| formula | symmetry | case | method | remark | result |
|---|---|---|---|---|---|
| Na5GaGe2 | P21/m | neutral Na vacancy (13-fold site), 32-atom cell, from the pure elements | HSE06 | doubtful: it includes the strain energy of another functional's geometry | defect formation enthalpy ΔH_f 1.1 eV |
| scandium gallium aluminum nitride Sc2GaAl2N5 | Imm2 | - | PBEsol | - | computed largest energy gap near the Fermi level 2.367 eV; computed occupied-unoccupied gap 2.367 eV |
| francium sodium hydride FrNaH2 | P4/nmm | (100) facet, 18.0 Å film | PET-MAD-S 1.6 (machine-learned potential) | - | surface energy per unit area 0.2 J/m² |
| indium gallium aluminum phosphide In2Ga3AlP6 | Pm | Pb_Ga center (site 2 of 3), 1 in 6 | TASK | doubtful | net spin magnetization integrated over the cell 0.251 μB; highest spin moment of any atom 0.038 μB |
| KHgS | C2/m | - | PET-OMAD-S (machine-learned potential) | - | ΔE_f -0.7 eV/atom |
| barium strontium bismuth sulfide BaSrBi4S12 | C2/m | - | HSE06 | - | E_mix (ref. BaBi2S6 and SrBi2S6, both P-31m) 3.045 meV atom⁻¹ |
| intermetallic Ba2Au6Tl3In3 | Pm | - | r²SCAN | - | mass density 11.27 g cm⁻³; mean nearest-neighbor separation 2.908 Å; a 8.072 Å; lattice constant b 4.707 Å; unit-cell parameter c 9.357 Å; lattice angle β of the conventional cell 90.31 ° |
| As2NbP2Ta3 | Cm | - | PBEsol | - | average DOS within approximately ±0.4 eV of the Fermi level 0.202 states/eV per atom; E_mix (ref. Nb2AsP and Ta2AsP, both Cm) 0.332 meV atom⁻¹ |
| intermetallic Mg5Zn4Al4 (101) | I4/m | 11.3 Å film | HSE06 | - | average DOS within approximately ±0.2 eV of the Fermi level 0.301 states/eV per atom |
| TaNi4P2 | P42/mnm | - | PBEsol | - | average DOS within approximately ±0.4 eV of the Fermi level 0.644 states/eV per atom |
| vanadium silver oxide V2AgO6 | P-1 | - | HSE06 | - | computed electronic band gap 1.8 eV |
| Sc2Pd3Au4 | C2/m | (100) surface, 8.6 Å film | LDA | - | workfunction 4.0 eV |
| barium strontium magnesium oxide Ba2SrMgO | P4/mmm | V_Mg^{0} center, 30-atom cell, from the pure elements | HSE06 | doubtful: it includes the strain energy of another functional's geometry | defect formation enthalpy ΔH_f 0.8 eV |
| ordered In0.5Al0.5S | I4/mcm | - | SCAN+rVV10 | doubtful: it includes the strain energy of another functional's geometry | ΔE_f -1.1 eV/atom |
| Hg4Mg2Se3Te3 | P1 | V_Hg^{0} center (site 3 of 4), 36-atom cell, from the pure elements | r²SCAN | doubtful | defect formation enthalpy ΔH_f 1.8 eV |
| Pt2S2Se4Ti | P-3m1 | Se_S^{0} center, 36-atom cell | r2SCAN+D3(BJ) | - | average outward displacement of the defect's nearest neighbors 0.050 Å; maximum host-atom displacement Δr_max 0.114 Å |
| gold copper germanide Au8CuGe2 | C2/m | Cu_Ge^{0} center, 33-atom cell | HSE06 | - | average DOS within approximately ±0.4 eV of the Fermi level 0.237 states/eV per atom |
| scandium nickel phosphide ScNi2P2 | I4/mmm | - | PBEsol | - | lowest zone-center optical phonon frequency (negative if imaginary) 151.1 cm-1 |
| intermetallic PtAg8 | I4/mmm | - | HSE06 | - | average DOS within approximately ±0.4 eV of the Fermi level 0.218 states/eV per atom |
| NbTi5Si6 | Immm | As substituting for Si (site 1 of 3), 1 in 12 | r²SCAN | - | average DOS within approximately ±0.4 eV of the Fermi level 0.547 states/eV per atom |
| calcium platinum boride CaPt3B | P-6m2 | Ca_Pt^{0} center, 30-atom cell | HSE06 | - | average DOS within approximately ±0.4 eV of the Fermi level 0.244 states/eV per atom |
| Na2InGaS4 | I-4 | - | PBEsol | - | bulk modulus B_0 32 GPa |
| magnesium cadmium mercury sulfide MgCdHgS3 | - | (010)-oriented film, about 8 Å thick ({100} on the underlying tetragonal axes), with Se for the outermost S | PBEsol | - | electron affinity 4.3 eV |
| intermetallic Fe4CoNi3Pt4 | Imm2 | - | r²SCAN | - | atomic volume 13 A^3/atom |